Calculations on interstitial H in wurtzite BeO (P63mc) (net spin 0 μB at charge +1 and 1 μB at charge 0, in a metastable form at charge 0) with HISS (remark: one charge is never the lowest (negative U); the carrier changes its orbital on the way; from an extrapolated curve; such barriers missed their lab check, and real ones can be far lower) yield a classical electron capture barrier at charge +1 from the configuration coordinate diagram of 0.00 eV.